Computed values

formula, space group, system, functional, shortest distance from Ta to the nearest Ta [Å], shortest distance from Ta to the nearest Zr [Å], shortest distance from Ta to the nearest N [Å], shortest distance from Zr to the nearest Zr [Å], shortest distance from Zr to the nearest N [Å], shortest distance from N to the nearest N [Å]
zirconium nitride, "Fm-3m, #225", "random distribution of Ta on the Zr sublattice, 6% of Zr sites, equivalent to 2.9 per 100 total lattice sites", GGA-PBEsol, 3.15, 3.16, 2.21, 3.18, 2.25, 3.06